compound & method & GB resistance-area product (RA) [fΩ m²] \\
\hline
(21$\bar{3}$0) ruthenium grain boundary in its second structural form & r2SCAN (our DFT code, on a learned potential's structure, lead ang: 30, transmission mesh ang: 130) & 1.022 \\
S-decorated (10$\bar{1}$2) grain boundary of Ru (interstitial site no. 1) & r2SCAN (CP2K, on a learned potential's structure) & 0.9688 \\
Σ5(210) boundary in a bicrystal of copper & r2SCAN (CP2K, on a learned potential's structure) & 0.136 \\
Σ = 5 (210) molybdenum grain boundary with sulfur segregated to the tight substitutional site & r2SCAN (our DFT code, on a learned potential's structure) & 1.286 \\